Computed values

We ran DFT-HSE06 on a C dangling bond (backed by three Si) with added SH near the interface of SiO2 on the polar faces of 4H-SiC (depth 0.9 Å in the 4H-SiC, SiO2 on C-face (000-1), interface 2) (remark: one site in one model; shallow levels aren't counted; a lower structure may be missing) and found that its most stable defect charge state at the valence-band edge of 4H-SiC is 1 e and its q(E_F = E_C), 4H-SiC is 0.00 e.